Simulation summary

Q: What does a calculation of effective masses (r2SCAN on HSE06's structure, without spin-orbit coupling) give for Na2CO3 in #12?
A: The absolute VBM offset between spin channels is 0.00 eV.